Relaxed structures from a DFT study of Mn substituting for Cu at the coincidence interface of Al-terminated θ-CuAl2(001) with Ti(0001)

They can include metastable forms and reference structures, such as a clean host or a free molecule. Learned potentials proposed many of the starting structures, and made any amorphous part.

A periodic cell (Al60Cu29MnTi60, net moment 4.3 μB), relaxed in r2SCAN with the first 33 atoms held:
150
Lattice="6.0007 6.0007 0 -12.0015 6.0007 0 -1.7239 -0.3663 21.6312" pbc="T T T"
Cu -4.832 5.656 0.276
Al -7.832 8.625 0.277
Al -4.163 10.399 0.41
Al -1.536 2.36 0.466
Ti 0.922 6.165 18.392
Ti -7.492 8.605 18.368
Ti -3.84 4.972 18.502
Ti -0.301 1.353 18.566
Ti -6.139 2.636 18.611
Ti 3.599 5.186 18.623
Ti -8.747 3.722 18.656
Ti -0.957 4.064 18.813
Ti -9.323 6.45 18.86
Ti -4.796 7.582 18.874
Ti 1.766 3.114 19.14
Ti -6.548 5.341 19.232
Ti -2.065 6.854 19.246
Ti -3.009 1.9 19.301
Ti -5.499 10.45 19.293
Cu -2.578 4.207 20.701
Cu 0.561 7.338 20.675
Cu -8.02 9.751 20.707
Al -4.906 3.702 20.839
Cu -11.01 6.674 20.825
Al 1.985 5.353 20.946
Al -6.831 7.6 20.859
Al -1.377 0.163 21.082
Al -0.518 2.738 21.098
Al -9.131 5.097 21.092
Al -7.426 2.849 21.201
Al -4.099 6.186 21.247
Cu -3.94 8.69 21.194
Al -0.828 5.589 21.53
Cu -3.837 7.814 1.306
Cu -6.904 10.866 1.282
Cu -1.066 4.858 1.378
Cu -10.042 7.779 1.375
Cu 1.987 7.812 1.369
Cu -6.757 4.52 1.488
Al -7.921 6.697 2.374
Al -5.996 8.703 2.42
Al 2.963 3.853 2.519
Al 0.018 2.805 2.614
Al -3.045 3.835 2.58
Al -10.855 5.703 2.64
Al 1.03 5.773 2.632
Al -1.988 6.816 2.606
Al 4.063 6.78 2.595
Al -2.877 9.751 2.622
Al -4.958 5.806 2.725
Al -0.008 8.624 2.736
Cu -9.944 7.773 3.741
Cu -6.944 10.737 3.671
Cu -3.929 1.788 3.773
Cu -0.993 4.796 3.766
Cu -4.014 7.836 3.774
Cu -6.984 4.797 3.851
Al -0.028 0.832 4.879
Al -1.896 2.756 4.949
Al 1.081 3.867 4.941
Al 2.986 5.701 4.895
Al -3.084 5.768 4.932
Al -7.936 8.75 4.919
Al -4.919 3.834 4.995
Al -9.021 5.764 4.986
Al -6.063 6.871 5.01
Al 0 6.863 4.97
Al -1.942 8.727 5.001
Al -4.964 9.828 4.962
Cu -1.002 4.847 6.145
Cu -9.981 7.834 6.14
Cu -6.975 10.754 6.091
Cu -3.928 1.78 6.166
Cu -6.984 4.787 6.239
Cu -4.06 7.844 6.211
Al -1.819 0.76 7.124
Al 1.215 5.661 7.222
Al -11.055 5.845 7.184
Al -1.98 6.929 7.156
Al -3.106 9.921 7.249
Al -0.03 2.845 7.269
Al -3.049 3.907 7.283
Al -7.866 6.955 7.313
Al -5.902 2.716 7.354
Al 3.14 3.731 7.378
Al -4.984 5.773 7.378
Al -5.928 9.107 7.728
Cu -0.977 5.132 8.546
Cu -3.548 1.686 8.56
Cu -10.164 7.716 8.615
Cu -7.002 4.569 8.676
Cu -4.01 7.762 8.671
Al -0.637 1.29 9.56
Mn -11.229 5.154 9.648
Al -1.34 7.816 9.609
Al 3.412 5.249 9.694
Al -7.965 8.648 9.722
Al -2.182 3.391 9.809
Al 0.673 3.695 9.798
Al -3.403 5.705 9.764
Al -8.72 6.077 9.819
Al 0.861 6.364 9.802
Al -6.022 6.62 9.805
Al -4.956 3.284 9.925
Al -3.194 9.634 9.885
Ti -5.574 9 11.345
Ti -3.152 1.346 11.366
Ti -1.231 5.479 11.354
Ti -10.322 7.713 11.397
Ti -7.022 4.321 11.487
Ti -2.963 7.829 11.747
Ti -12.599 5.886 11.83
Ti 1.519 4.983 11.991
Ti -7.528 7.164 12.003
Ti -0.852 2.66 12.134
Ti -3.475 4.001 12.09
Ti 0.078 7.633 12.142
Ti -9.714 4.902 12.168
Ti -8.225 9.64 12.303
Ti -4.961 6.114 12.363
Ti -5.613 3.408 14.046
Ti 3.805 5.716 14.04
Ti -9.391 6.885 14.036
Ti -4.571 8.125 14.05
Ti -3.139 2.243 14.089
Ti 1.549 3.352 14.073
Ti -0.929 4.536 14.053
Ti -2.041 6.967 14.068
Ti -5.729 10.559 14.092
Ti -6.899 5.712 14.205
Ti -8.368 3.559 14.274
Ti 1.171 6.095 14.433
Ti -0.026 1.213 14.479
Ti -7.19 8.332 14.574
Ti -3.582 4.904 14.688
Ti -0.262 7.55 16.069
Ti -8.657 9.935 16.147
Ti -9.835 5.065 16.207
Ti -1.44 2.751 16.33
Ti -5.085 6.362 16.339
Ti -3.008 0.609 16.518
Ti -6.66 4.157 16.582
Ti 0.741 4.226 16.613
Ti -1.735 5.416 16.643
Ti -10.208 7.721 16.606
Ti -5.393 9 16.62
Ti -4.137 3.016 16.688
Ti -12.493 5.419 16.683
Ti -7.717 6.581 16.679
Ti -2.905 7.879 16.697

A periodic cell (Al60Cu29MnTi60, net moment 0.1 μB), relaxed in r2SCAN with the first 33 atoms held:
150
Lattice="6.0007 6.0007 0 -12.0015 6.0007 0 -1.7239 -0.3663 21.6312" pbc="T T T"
Cu -4.832 5.656 0.276
Al -7.832 8.625 0.277
Al -4.163 10.399 0.41
Al -1.536 2.36 0.466
Ti 0.922 6.165 18.392
Ti -7.492 8.605 18.368
Ti -3.84 4.972 18.502
Ti -0.301 1.353 18.566
Ti -6.139 2.636 18.611
Ti 3.599 5.186 18.623
Ti -8.747 3.722 18.656
Ti -0.957 4.064 18.813
Ti -9.323 6.45 18.86
Ti -4.796 7.582 18.874
Ti 1.766 3.114 19.14
Ti -6.548 5.341 19.232
Ti -2.065 6.854 19.246
Ti -3.009 1.9 19.301
Ti -5.499 10.45 19.293
Cu -2.578 4.207 20.701
Cu 0.561 7.338 20.675
Cu -8.02 9.751 20.707
Al -4.906 3.702 20.839
Cu -11.01 6.674 20.825
Al 1.985 5.353 20.946
Al -6.831 7.6 20.859
Al -1.377 0.163 21.082
Al -0.518 2.738 21.098
Al -9.131 5.097 21.092
Al -7.426 2.849 21.201
Al -4.099 6.186 21.247
Cu -3.94 8.69 21.194
Al -0.828 5.589 21.53
Cu -3.808 7.821 1.302
Cu -6.85 10.858 1.299
Cu -0.969 4.823 1.385
Cu -9.997 7.79 1.395
Cu 2.045 7.775 1.376
Cu -6.699 4.532 1.489
Al -7.87 6.689 2.379
Al -5.958 8.694 2.451
Al 0.062 2.763 2.639
Al -2.978 3.821 2.571
Al 3.055 3.838 2.567
Al 1.11 5.746 2.637
Al -1.928 6.804 2.564
Al 4.125 6.766 2.608
Al -2.791 9.758 2.593
Al -10.786 5.711 2.663
Al -4.864 5.81 2.716
Al 0.05 8.619 2.728
Cu -6.855 10.745 3.709
Cu -3.87 1.778 3.774
Cu -0.928 4.791 3.76
Cu -9.865 7.763 3.78
Cu -3.916 7.859 3.758
Cu -6.887 4.807 3.852
Al -1.823 2.728 4.932
Al 3.061 5.694 4.915
Al -2.991 5.779 4.921
Al -7.854 8.748 4.94
Al 0.079 0.816 4.952
Al -4.831 3.84 4.986
Al 1.153 3.844 4.953
Al -8.887 5.768 5.031
Al -5.966 6.898 4.976
Al 0.049 6.86 4.962
Al -1.841 8.783 5.022
Al -4.823 9.879 4.956
Cu -0.928 4.822 6.125
Cu -6.872 10.777 6.124
Cu -3.882 1.77 6.153
Cu -9.893 7.782 6.193
Cu -3.893 7.882 6.17
Cu -6.844 4.811 6.271
Al -1.791 0.809 7.163
Al -3.004 3.869 7.242
Al 1.196 5.661 7.241
Al -1.848 6.922 7.187
Al 0.025 2.808 7.269
Al 3.143 3.748 7.331
Al -4.877 5.9 7.279
Al -5.834 2.763 7.393
Al -10.858 5.742 7.397
Al -5.921 8.794 7.352
Al -7.825 6.831 7.466
Al -2.787 9.854 7.507
Cu -3.685 1.641 8.542
Cu -1.074 4.995 8.515
Cu -9.996 7.827 8.642
Cu -3.788 7.85 8.626
Cu -6.899 10.831 8.602
Mn -6.648 4.804 8.929
Al -0.445 1.165 9.494
Al 2.961 5.303 9.636
Al -3.666 5.552 9.649
Al -1.471 8.231 9.557
Al -9.022 5.67 9.652
Al -4.926 9.865 9.732
Al -2.22 3.237 9.789
Al 0.592 3.669 9.784
Al 0.577 6.434 9.767
Al -5.86 7.127 9.804
Al -7.938 8.833 9.839
Al -4.982 3.147 10.058
Ti -1.494 5.543 11.279
Ti -3.271 1.27 11.441
Ti -10.343 7.663 11.386
Ti -3.358 8.06 11.453
Ti -6.803 11.514 11.531
Ti -7.151 4.16 11.576
Ti -7.831 6.824 11.753
Ti 1.24 4.968 11.974
Ti -6.066 8.826 11.995
Ti -0.85 2.509 12.058
Ti -3.444 3.942 12.128
Ti -9.886 4.812 12.164
Ti -0.015 7.56 12.166
Ti -4.962 6.088 12.282
Ti -8.549 9.551 12.446
Ti -2.129 6.989 13.871
Ti -5.625 3.414 14.039
Ti -1.009 4.537 13.969
Ti 3.769 5.711 13.995
Ti -9.443 6.853 14.03
Ti -3.155 2.244 14.128
Ti 1.399 3.302 14.139
Ti -6.89 5.768 14.118
Ti -5.788 10.558 14.113
Ti -8.378 3.61 14.215
Ti -4.544 8.099 14.165
Ti -0.096 1.172 14.446
Ti 1.166 6.059 14.428
Ti -7.221 8.339 14.57
Ti -3.614 4.914 14.704
Ti -0.318 7.556 16.022
Ti -8.703 9.935 16.12
Ti -9.866 5.043 16.207
Ti -1.461 2.752 16.341
Ti -5.132 6.339 16.38
Ti -3.031 0.605 16.51
Ti -6.694 4.156 16.562
Ti 0.713 4.224 16.631
Ti -1.755 5.42 16.626
Ti -7.753 6.584 16.636
Ti -10.242 7.707 16.613
Ti -4.169 3.01 16.692
Ti -12.521 5.413 16.679
Ti -2.931 7.88 16.672
Ti -5.416 8.996 16.663

A periodic cell (Al60Cu29MnTi60, net moment 0.8 μB), relaxed in r2SCAN with the first 33 atoms held:
150
Lattice="6.0007 6.0007 0 -12.0015 6.0007 0 -1.7239 -0.3663 21.6312" pbc="T T T"
Cu -4.832 5.656 0.276
Al -7.832 8.625 0.277
Al -4.163 10.399 0.41
Al -1.536 2.36 0.466
Ti 0.922 6.165 18.392
Ti -7.492 8.605 18.368
Ti -3.84 4.972 18.502
Ti -0.301 1.353 18.566
Ti -6.139 2.636 18.611
Ti 3.599 5.186 18.623
Ti -8.747 3.722 18.656
Ti -0.957 4.064 18.813
Ti -9.323 6.45 18.86
Ti -4.796 7.582 18.874
Ti 1.766 3.114 19.14
Ti -6.548 5.341 19.232
Ti -2.065 6.854 19.246
Ti -3.009 1.9 19.301
Ti -5.499 10.45 19.293
Cu -2.578 4.207 20.701
Cu 0.561 7.338 20.675
Cu -8.02 9.751 20.707
Al -4.906 3.702 20.839
Cu -11.01 6.674 20.825
Al 1.985 5.353 20.946
Al -6.831 7.6 20.859
Al -1.377 0.163 21.082
Al -0.518 2.738 21.098
Al -9.131 5.097 21.092
Al -7.426 2.849 21.201
Al -4.099 6.186 21.247
Cu -3.94 8.69 21.194
Al -0.828 5.589 21.53
Cu -3.834 7.801 1.316
Cu -6.88 10.845 1.304
Cu -1.03 4.828 1.386
Cu 2.029 7.749 1.379
Cu -10.025 7.772 1.389
Cu -6.738 4.509 1.488
Al -7.903 6.674 2.381
Al -5.987 8.679 2.46
Al 0.034 2.766 2.633
Al -3.027 3.8 2.58
Al 3.014 3.827 2.564
Al 1.058 5.73 2.64
Al -1.973 6.789 2.604
Al 4.101 6.755 2.62
Al -2.842 9.723 2.613
Al -10.83 5.687 2.668
Al -4.92 5.786 2.726
Al 0.014 8.594 2.723
Cu -6.898 10.719 3.725
Cu -3.916 1.748 3.774
Cu -0.981 4.766 3.772
Cu -9.914 7.744 3.765
Cu -3.977 7.822 3.79
Cu -6.95 4.769 3.852
Al -1.881 2.703 4.943
Al 3.027 5.661 4.928
Al -7.899 8.722 4.94
Al 0.015 0.785 4.952
Al -4.892 3.807 4.992
Al 1.095 3.832 4.956
Al -8.972 5.724 5.009
Al -3.055 5.752 4.953
Al -6.027 6.844 5.007
Al -0.011 6.828 4.974
Al -1.926 8.725 5.048
Al -4.894 9.818 4.997
Cu -3.922 1.719 6.149
Cu -1.011 4.802 6.143
Cu -9.964 7.779 6.162
Cu -3.988 7.82 6.238
Cu -6.906 10.727 6.165
Cu -6.946 4.749 6.256
Al -1.846 0.748 7.205
Al -5.908 2.657 7.328
Al -0.049 2.769 7.256
Al 3.116 3.737 7.333
Al -3.091 3.821 7.261
Al 1.135 5.611 7.254
Al -4.97 5.848 7.343
Al -7.906 6.835 7.348
Al -1.996 6.869 7.297
Al -10.885 5.752 7.353
Al -5.944 8.743 7.511
Al -2.928 9.755 7.525
Cu -3.745 1.585 8.536
Cu -1.112 4.939 8.529
Cu -10.048 7.825 8.602
Cu -6.811 4.619 8.707
Cu -6.902 10.796 8.688
Mn -3.921 7.8 8.946
Al -0.412 1.163 9.487
Al -3.664 5.434 9.614
Al -1.484 8.242 9.582
Al 2.92 5.249 9.661
Al -8.795 5.903 9.743
Al -4.713 10.151 9.663
Al -2.243 3.178 9.793
Al 0.57 3.654 9.766
Al 0.518 6.409 9.773
Al -6.101 6.771 9.797
Al -8.014 8.703 9.794
Al -5.026 3.13 9.971
Ti -1.606 5.6 11.304
Ti -10.364 7.759 11.445
Ti -3.314 1.239 11.451
Ti -6.989 4.4 11.513
Ti -3.145 8.329 11.629
Ti -6.736 11.585 11.557
Ti -5.898 8.889 11.717
Ti 1.156 4.945 11.972
Ti -7.781 7.057 11.968
Ti -0.901 2.5 12.063
Ti -3.552 3.907 12.079
Ti -0.048 7.602 12.129
Ti -9.759 4.97 12.18
Ti -4.748 6.196 12.22
Ti -8.472 9.674 12.364
Ti -2.1 7.01 13.918
Ti -5.621 3.425 14.027
Ti -0.978 4.538 13.963
Ti 3.808 5.758 13.99
Ti -3.17 2.256 14.121
Ti 1.473 3.321 14.102
Ti -6.78 5.805 14.13
Ti -9.381 6.874 14.116
Ti -4.521 8.137 14.111
Ti -5.731 10.575 14.057
Ti -8.333 3.667 14.213
Ti -0.034 1.193 14.43
Ti 1.185 6.061 14.418
Ti -7.185 8.393 14.514
Ti -3.574 4.91 14.67
Ti -0.287 7.566 16.029
Ti -8.679 9.949 16.108
Ti -9.85 5.052 16.226
Ti -1.444 2.76 16.311
Ti -5.08 6.357 16.371
Ti -3.017 0.615 16.514
Ti -6.667 4.174 16.559
Ti 0.727 4.231 16.617
Ti -1.735 5.428 16.623
Ti -7.72 6.605 16.638
Ti -10.221 7.722 16.627
Ti -5.408 9.001 16.635
Ti -4.149 3.018 16.692
Ti -12.509 5.428 16.656
Ti -2.905 7.896 16.67

A periodic cell (Al60Cu29MnTi60, net moment 0.1 μB), relaxed in r2SCAN with the first 33 atoms held:
150
Lattice="6.0007 6.0007 0 -12.0015 6.0007 0 -1.7239 -0.3663 21.6312" pbc="T T T"
Cu -4.832 5.656 0.276
Al -7.832 8.625 0.277
Al -4.163 10.399 0.41
Al -1.536 2.36 0.466
Ti 0.922 6.165 18.392
Ti -7.492 8.605 18.368
Ti -3.84 4.972 18.502
Ti -0.301 1.353 18.566
Ti -6.139 2.636 18.611
Ti 3.599 5.186 18.623
Ti -8.747 3.722 18.656
Ti -0.957 4.064 18.813
Ti -9.323 6.45 18.86
Ti -4.796 7.582 18.874
Ti 1.766 3.114 19.14
Ti -6.548 5.341 19.232
Ti -2.065 6.854 19.246
Ti -3.009 1.9 19.301
Ti -5.499 10.45 19.293
Cu -2.578 4.207 20.701
Cu 0.561 7.338 20.675
Cu -8.02 9.751 20.707
Al -4.906 3.702 20.839
Cu -11.01 6.674 20.825
Al 1.985 5.353 20.946
Al -6.831 7.6 20.859
Al -1.377 0.163 21.082
Al -0.518 2.738 21.098
Al -9.131 5.097 21.092
Al -7.426 2.849 21.201
Al -4.099 6.186 21.247
Cu -3.94 8.69 21.194
Al -0.828 5.589 21.53
Cu -3.818 7.81 1.299
Cu -6.866 10.857 1.3
Cu -0.978 4.825 1.387
Cu 2.061 7.749 1.38
Cu -10.005 7.781 1.391
Cu -6.719 4.518 1.487
Al -7.88 6.678 2.377
Al -5.971 8.688 2.442
Al 0.061 2.773 2.631
Al -2.978 3.804 2.573
Al 3.04 3.834 2.571
Al 1.1 5.742 2.64
Al -1.939 6.8 2.569
Al 4.135 6.772 2.628
Al -2.819 9.742 2.595
Al -10.805 5.703 2.662
Al -4.887 5.781 2.718
Al 0.055 8.609 2.714
Cu -6.869 10.732 3.713
Cu -3.876 1.766 3.779
Cu -0.935 4.787 3.767
Cu -9.884 7.755 3.771
Cu -3.952 7.835 3.753
Cu -6.913 4.775 3.851
Al -1.836 2.735 4.942
Al -3.019 5.748 4.898
Al 3.053 5.68 4.929
Al -7.874 8.737 4.94
Al 0.052 0.809 4.951
Al -4.842 3.819 4.993
Al 1.134 3.839 4.952
Al -8.932 5.743 5.005
Al -6.002 6.856 4.998
Al 0.051 6.857 4.97
Al -1.88 8.738 5.002
Al -4.856 9.842 4.964
Cu -0.935 4.831 6.142
Cu -6.875 10.753 6.136
Cu -3.862 1.758 6.164
Cu -6.897 4.763 6.247
Cu -9.937 7.789 6.174
Cu -3.966 7.831 6.17
Al -1.928 6.931 7.111
Al -1.78 0.776 7.176
Al -0.004 2.844 7.306
Al 3.144 3.745 7.346
Al -2.982 3.891 7.29
Al 1.212 5.66 7.285
Al -5.82 2.705 7.363
Al -10.845 5.732 7.379
Al -4.923 5.821 7.351
Al -7.866 6.818 7.365
Al -5.958 8.744 7.4
Al -2.863 9.777 7.497
Cu -3.627 1.674 8.553
Mn -1.04 5.142 8.602
Cu -9.994 7.787 8.611
Cu -6.835 10.773 8.637
Cu -6.78 4.616 8.726
Cu -3.912 7.824 8.67
Al -0.453 1.165 9.498
Al -1.446 7.98 9.547
Al 3.078 5.27 9.694
Al -3.438 5.657 9.707
Al -8.839 5.761 9.688
Al -4.753 9.965 9.682
Al -2.174 3.273 9.799
Al 0.677 3.677 9.769
Al 0.721 6.451 9.819
Al -5.944 6.771 9.834
Al -7.911 8.67 9.76
Al -4.958 3.246 9.978
Ti -3.186 1.291 11.425
Ti -1.371 5.547 11.371
Ti -10.317 7.661 11.369
Ti -7.093 4.219 11.5
Ti -3.255 8.109 11.504
Ti -6.661 11.574 11.592
Ti -7.793 6.918 11.9
Ti -5.952 8.839 11.86
Ti 1.325 4.98 11.986
Ti -0.798 2.551 12.067
Ti -3.449 3.937 12.123
Ti -9.797 4.836 12.152
Ti 0.039 7.651 12.171
Ti -4.86 6.097 12.354
Ti -8.467 9.58 12.356
Ti -2.093 7.001 13.912
Ti -0.984 4.527 14.011
Ti 3.786 5.702 13.986
Ti -9.454 6.849 14.044
Ti -3.139 2.241 14.115
Ti 1.446 3.313 14.113
Ti -5.607 3.431 14.065
Ti -4.522 8.109 14.149
Ti -5.75 10.55 14.091
Ti -8.351 3.618 14.203
Ti -6.87 5.761 14.157
Ti 1.166 6.078 14.417
Ti -0.087 1.178 14.461
Ti -7.21 8.342 14.518
Ti -3.584 4.912 14.71
Ti -0.295 7.558 16.029
Ti -8.681 9.928 16.113
Ti -9.851 5.039 16.214
Ti -1.453 2.753 16.348
Ti -5.114 6.345 16.367
Ti -3.019 0.597 16.502
Ti -6.684 4.164 16.578
Ti 0.727 4.228 16.623
Ti -1.739 5.426 16.64
Ti -7.74 6.594 16.643
Ti -10.234 7.711 16.609
Ti -5.417 8.991 16.643
Ti -4.156 3.009 16.698
Ti -12.51 5.411 16.673
Ti -2.919 7.888 16.676

A periodic cell (Al60Cu29MnTi60, net moment 0.1 μB), relaxed in r2SCAN with the first 33 atoms held:
150
Lattice="6.0007 6.0007 0 -12.0015 6.0007 0 -1.7239 -0.3663 21.6312" pbc="T T T"
Cu -4.832 5.656 0.276
Al -7.832 8.625 0.277
Al -4.163 10.399 0.41
Al -1.536 2.36 0.466
Ti 0.922 6.165 18.392
Ti -7.492 8.605 18.368
Ti -3.84 4.972 18.502
Ti -0.301 1.353 18.566
Ti -6.139 2.636 18.611
Ti 3.599 5.186 18.623
Ti -8.747 3.722 18.656
Ti -0.957 4.064 18.813
Ti -9.323 6.45 18.86
Ti -4.796 7.582 18.874
Ti 1.766 3.114 19.14
Ti -6.548 5.341 19.232
Ti -2.065 6.854 19.246
Ti -3.009 1.9 19.301
Ti -5.499 10.45 19.293
Cu -2.578 4.207 20.701
Cu 0.561 7.338 20.675
Cu -8.02 9.751 20.707
Al -4.906 3.702 20.839
Cu -11.01 6.674 20.825
Al 1.985 5.353 20.946
Al -6.831 7.6 20.859
Al -1.377 0.163 21.082
Al -0.518 2.738 21.098
Al -9.131 5.097 21.092
Al -7.426 2.849 21.201
Al -4.099 6.186 21.247
Cu -3.94 8.69 21.194
Al -0.828 5.589 21.53
Cu -3.81 7.801 1.306
Cu -6.856 10.844 1.297
Cu -0.977 4.822 1.386
Cu -10.003 7.779 1.393
Cu 2.061 7.752 1.382
Cu -6.715 4.515 1.484
Al -7.874 6.674 2.378
Al -5.961 8.672 2.444
Al 0.061 2.766 2.635
Al -2.971 3.802 2.58
Al 3.044 3.823 2.568
Al 1.103 5.736 2.635
Al -1.929 6.793 2.583
Al 4.135 6.752 2.611
Al -2.812 9.734 2.599
Al -10.799 5.692 2.661
Al -4.873 5.772 2.723
Al 0.058 8.605 2.714
Cu -6.859 10.714 3.708
Cu -3.869 1.76 3.78
Cu -6.905 4.775 3.846
Cu -0.927 4.781 3.768
Cu -9.885 7.745 3.774
Cu -3.937 7.824 3.762
Al 0.056 0.79 4.941
Al -1.824 2.731 4.944
Al -3.001 5.747 4.933
Al 3.055 5.658 4.891
Al -7.861 8.707 4.933
Al -4.841 3.812 4.985
Al 1.143 3.836 4.961
Al -8.924 5.734 5.005
Al -5.975 6.843 5.004
Al 0.057 6.847 4.966
Al -1.864 8.733 5.011
Al -4.843 9.831 4.967
Cu -0.929 4.827 6.146
Cu -6.869 10.715 6.131
Cu -3.854 1.759 6.163
Cu -6.878 4.75 6.244
Cu -9.925 7.765 6.175
Cu -3.93 7.823 6.179
Al -1.763 0.734 7.092
Al -1.881 6.921 7.193
Al 0.019 2.827 7.28
Al 3.137 3.725 7.327
Al -3.003 3.893 7.297
Al 1.231 5.68 7.279
Al -5.801 2.695 7.395
Al -10.897 5.757 7.417
Al -4.917 5.828 7.367
Al -7.873 6.815 7.37
Al -5.948 8.727 7.401
Al -2.898 9.824 7.454
Cu -1.009 5.053 8.534
Mn -3.527 1.647 8.618
Cu -10.053 7.812 8.627
Cu -6.866 10.753 8.649
Cu -6.823 4.673 8.705
Cu -3.892 7.847 8.66
Al -0.661 1.202 9.488
Al -1.474 8.183 9.558
Al 3.006 5.241 9.706
Al -3.443 5.711 9.692
Al -8.877 5.767 9.682
Al -4.763 9.945 9.688
Al -2.184 3.376 9.842
Al 0.626 3.675 9.811
Al 0.632 6.465 9.776
Al -5.963 6.795 9.832
Al -7.937 8.677 9.76
Al -4.968 3.3 9.938
Ti -3.193 1.294 11.431
Ti -1.396 5.565 11.36
Ti -10.39 7.59 11.368
Ti -7.057 4.283 11.498
Ti -3.251 8.092 11.518
Ti -6.65 11.536 11.551
Ti -7.841 6.941 11.892
Ti -5.966 8.831 11.871
Ti 1.249 5.013 12.005
Ti -0.825 2.579 12.096
Ti -3.483 3.972 12.121
Ti 0.018 7.685 12.131
Ti -9.803 4.826 12.151
Ti -8.522 9.589 12.329
Ti -4.888 6.128 12.366
Ti -2.094 7.005 13.91
Ti -1 4.54 14.023
Ti 3.768 5.702 13.968
Ti -9.472 6.846 14.046
Ti -3.155 2.249 14.115
Ti 1.426 3.314 14.115
Ti -5.619 3.434 14.072
Ti -5.761 10.558 14.081
Ti -8.357 3.624 14.211
Ti -6.883 5.773 14.151
Ti -4.527 8.122 14.158
Ti -0.108 1.182 14.448
Ti 1.15 6.091 14.43
Ti -7.227 8.355 14.5
Ti -3.598 4.923 14.718
Ti -0.308 7.562 16.044
Ti -8.69 9.933 16.109
Ti -9.863 5.041 16.223
Ti -1.462 2.757 16.347
Ti -5.127 6.349 16.373
Ti -3.026 0.6 16.496
Ti -6.694 4.169 16.578
Ti 0.721 4.23 16.626
Ti -1.747 5.428 16.643
Ti -7.752 6.603 16.634
Ti -10.245 7.714 16.606
Ti -5.431 8.995 16.642
Ti -4.165 3.012 16.696
Ti -12.521 5.417 16.665
Ti -2.931 7.891 16.678

A slab (Al60Cu29MnTi60, net moment 9 μB), relaxed in r2SCAN with the first 33 atoms held:
150
Lattice="6.0007 6.0007 0 -12.0015 6.0007 0 0 0 32.61" pbc="T T F"
Ti -7.492 8.605 13.248
Ti 0.922 6.165 13.272
Ti -0.301 1.353 13.446
Ti -3.84 4.972 13.382
Ti 3.599 5.186 13.503
Ti -0.138 8.637 13.491
Ti -2.746 9.723 13.536
Ti -0.957 4.064 13.693
Ti -9.323 6.45 13.74
Ti -4.796 7.582 13.754
Ti 1.766 3.114 14.02
Ti -6.548 5.341 14.112
Ti -2.065 6.854 14.126
Ti -3.009 1.9 14.181
Ti -5.499 10.45 14.173
Cu -2.578 4.207 15.581
Cu 0.561 7.338 15.555
Cu -8.02 9.751 15.587
Al -4.906 3.702 15.719
Cu -11.01 6.674 15.705
Al -6.831 7.6 15.739
Al 1.985 5.353 15.826
Al -0.518 2.738 15.978
Al -9.131 5.097 15.972
Al 4.624 6.164 15.962
Al -4.099 6.186 16.127
Cu -3.94 8.69 16.074
Al -1.425 8.85 16.081
Al -0.828 5.589 16.41
Cu -6.556 5.29 16.787
Al -9.556 8.259 16.788
Al -5.887 10.033 16.922
Al -3.26 1.994 16.977
Ti -2.153 5.58 6.502
Ti -7.038 4.192 6.624
Ti 2.474 6.777 6.649
Ti 1.296 1.8 6.703
Ti 0.704 4.707 6.695
Ti 5.409 5.877 6.683
Ti -7.885 7.081 6.692
Ti -3.028 8.296 6.705
Ti -5.915 8.976 6.737
Ti -3.994 3.595 6.787
Ti -1.345 2.507 7.042
Ti -9.732 4.927 7.021
Ti 3.446 3.722 7.108
Ti -0.166 7.311 7.096
Ti -4.896 6.172 7.159
Ti -5.766 3.295 8.896
Ti -1.036 4.471 8.868
Ti 3.781 5.667 8.859
Ti -6.86 5.789 8.933
Ti -3.256 2.194 9.021
Ti 1.502 3.34 8.954
Ti -9.435 6.824 8.952
Ti -2.111 6.993 8.967
Ti -4.592 8.09 8.998
Ti -5.671 10.604 8.951
Ti 1.14 6.018 9.185
Ti -7.26 8.427 9.25
Ti -2.46 9.675 9.192
Ti -0.117 1.258 9.265
Ti -3.658 4.853 9.345
Ti 3.291 3.898 11.038
Ti -0.285 7.497 10.979
Ti -1.503 2.716 11.233
Ti -9.89 5.05 11.234
Ti -5.098 6.321 11.201
Ti -6.719 4.165 11.437
Ti 2.92 6.587 11.381
Ti 0.679 4.22 11.47
Ti -1.821 5.381 11.462
Ti -7.741 6.628 11.468
Ti -10.27 7.713 11.487
Ti -5.466 8.983 11.485
Ti -6.55 11.443 11.509
Ti -4.186 3.032 11.551
Ti -2.938 7.878 11.587
Cu 3.394 4.489 17.818
Cu -5.547 7.428 17.826
Cu 0.259 1.403 17.885
Cu -2.746 4.469 17.901
Cu 0.32 7.389 17.898
Cu -2.455 10.149 17.994
Al -9.617 6.313 18.87
Al -7.698 8.316 18.961
Al -1.666 2.417 19.128
Al -4.726 3.432 19.111
Al 1.273 3.48 19.051
Al -3.673 6.428 19.119
Al 2.381 6.418 19.145
Al -4.558 9.359 19.114
Al -6.615 5.408 19.231
Al -0.661 5.384 19.159
Al -1.687 8.244 19.228
Al -6.549 11.334 19.167
Cu 3.366 4.377 20.219
Cu 0.375 1.394 20.255
Cu -8.655 4.41 20.347
Cu -2.685 4.404 20.287
Cu -5.677 7.447 20.289
Cu 0.365 7.397 20.312
Al -9.622 8.367 21.441
Al -3.613 2.359 21.49
Al -6.614 3.447 21.533
Al -0.608 3.455 21.476
Al -10.676 5.378 21.483
Al -4.734 5.373 21.497
Al 1.279 5.356 21.482
Al -7.717 6.473 21.52
Al -1.708 6.462 21.513
Al 4.301 6.459 21.454
Al -3.621 8.356 21.545
Al -6.609 9.461 21.469
Cu 3.326 4.429 22.623
Cu 0.349 1.395 22.662
Cu -8.663 4.411 22.74
Cu -2.658 4.405 22.662
Cu -5.669 7.422 22.716
Cu 0.332 7.421 22.722
Al -1.711 2.341 23.82
Al 1.292 3.443 23.803
Al -0.6 5.36 23.834
Al -3.605 6.462 23.838
Al 2.391 6.469 23.836
Al -7.734 8.386 23.819
Al -6.629 11.349 23.81
Al -4.703 3.478 23.856
Al -6.626 5.387 23.919
Al -9.632 6.445 23.923
Al -4.705 9.464 23.921
Al -1.685 8.394 23.962
Cu 0.327 1.404 25.129
Cu -2.643 4.384 25.088
Cu 3.308 4.436 25.07
Cu -5.674 7.431 25.171
Cu 0.359 7.422 25.194
Mn -8.667 4.419 25.253
Al -3.531 2.306 26.087
Al 2.349 2.447 26.136
Al -0.589 3.474 26.066
Al -6.455 3.637 26.147
Al 1.251 5.309 26.069
Al -1.706 6.394 26.134
Al 4.306 6.43 26.114
Al -7.797 6.562 26.146
Al -4.85 11.252 26.134
Al -4.54 5.49 26.216
Al -3.558 8.291 26.161
Al -6.771 9.406 26.177
